Simulation summary

r2SCAN+rVV10 run on HfSi (001)/SrTa4O11 (11-22) junction (remark: this method failed a lab check: work of separation) finished: work of separation = 1.47 J/m²
HSE06 run on AlP (100) deposited on CuCl (100), fit 2 (remark: this method missed its lab check) finished: valence offset (film less substrate) = -0.46 eV, conduction offset (film less substrate) = -0.55 eV